DFT results

r2SCAN meta-GGA run on B4Co5Sc2 (No. 69) finished: bulk modulus B_0 = 213 GPa
r2SCAN meta-GGA run on Pd5Te (No. 12) finished: bulk modulus B_0 = 147 GPa
r2SCAN meta-GGA run on MgPtSm (No. 189) finished: bulk modulus B_0 = 87 GPa
r2SCAN meta-GGA run on SrIrGe3 (I4mm) finished: bulk modulus B_0 = 95 GPa
r2SCAN+rVV10 run on Se4TaTi (No. 10) finished: bulk modulus B_0 = 41 GPa
r2SCAN+rVV10 run on Nd2Te5 (Cmcm) finished: bulk modulus B_0 = 48 GPa
GGA-PBEsol run on AlN3Zr4 (No. 194) finished: bulk modulus B_0 = 192 GPa
r2SCAN meta-GGA run on L12 Ni3Si finished: bulk modulus B_0 = 239 GPa
r2SCAN+rVV10 run on ScNbRu2 (Fm-3m) finished: bulk modulus B_0 = 213 GPa
r2SCAN meta-GGA run on Cu2In3Sr3 (No. 63) finished: bulk modulus B_0 = 39 GPa
r2SCAN meta-GGA run on Mo2OsB2 (P4/mbm) finished: bulk modulus B_0 = 343 GPa
r2SCAN meta-GGA run on CoIrBe2 (Fm-3m) finished: bulk modulus B_0 = 204 GPa
r2SCAN meta-GGA run on Ca3Ga2O6 (Pmc21) finished: bulk modulus B_0 = 131 GPa
r2SCAN meta-GGA run on GdNiIn5 (P4/mmm) finished: bulk modulus B_0 = 70 GPa
r2SCAN meta-GGA run on Ag2In2Se3Te (No. 5) finished: bulk modulus B_0 = 48 GPa
r2SCAN meta-GGA run on MnPd5Sb (No. 123) finished: bulk modulus B_0 = 148 GPa
r2SCAN meta-GGA run on Cu4In3AlSe8 (P1) finished: bulk modulus B_0 = 64 GPa
r2SCAN meta-GGA run on Mo2O8Zr (No. 164) finished: bulk modulus B_0 = 29 GPa; vs measured: Mo2O8Zr (α, P-31c): bulk modulus 17 GPa
r2SCAN meta-GGA run on In2O7Ti2 (No. 227) finished: bulk modulus B_0 = 206 GPa
r2SCAN meta-GGA run on Cu2CdO3 (Pmmn) finished: bulk modulus B_0 = 79 GPa
GGA-PBEsol run on Cu (Fm-3m) finished: bulk modulus B_0 = 169 GPa; vs measured: bulk modulus 140 GPa (fcc)
r2SCAN meta-GGA run on Li9Nb14S28 (No. 2) finished: bulk modulus B_0 = 67 GPa
r2SCAN+rVV10 run on Cu2SiTe3 (No. 9) finished: bulk modulus B_0 = 62 GPa
r2SCAN meta-GGA run on Mg3Hf2In3 (Pmmm) finished: bulk modulus B_0 = 78 GPa
r2SCAN meta-GGA run on As2Zn (No. 96) finished: bulk modulus B_0 = 61 GPa; vs measured: As2Zn (P21/c): bulk modulus 56 GPa
DFT-LDA run on AlTa11N12 (R32) finished: bulk modulus B_0 = 356 GPa
GGA-PBEsol run on Hf2Si2Ti (No. 127) finished: bulk modulus B_0 = 154 GPa
r2SCAN meta-GGA run on Pd3PtSe4 (No. 84) finished: bulk modulus B_0 = 105 GPa
GGA-PBEsol run on La3OTi (No. 221) finished: bulk modulus B_0 = 66 GPa
r2SCAN meta-GGA run on Ti2NbGa (Cmcm) finished: bulk modulus B_0 = 138 GPa
r2SCAN meta-GGA run on PtSi2 (No. 225) finished: bulk modulus B_0 = 169 GPa
GGA-PBEsol run on CrO56P16Zr7 (No. 2) finished: bulk modulus B_0 = 42 GPa